Formula; System; Functional; Remark; Share of the assigned vibration in the band [%]
α-cristobalite SiO2(101) with 4.9 single silanols per nm²; "band of the bend of OH bonded to Si (mixed with the Si-O stretch of OH bonded to Si; motion of the slab's own bonds; the 3rd highest in wavenumber of 4 such; one mode per cell) at the reacting site after the step O-Ru(C5H5)* + HCOOH → O-Ru(O2CH)* + CpH (earlier: RuCp2 binds at O-H and loses Cp as CpH), 1.6 nm² cell"; r2SCAN+rVV10; the product may have lower forms; 43
H-passivated Si(100)-2×1 surface made up of H–Si–Si–H dimers; "band of the skeletal bend at C bonded to two C and O (mixed with the rock of CH3 bonded to C; the 3rd highest in wavenumber of 4 such; 2 modes per cell) at the reacting site after the step Si-H* + Ir(acac)3 → Si-Ir(acac)2* + Hacac, simulation cell of 1.2 nm²"; r2SCAN+rVV10; the product may have lower forms; 59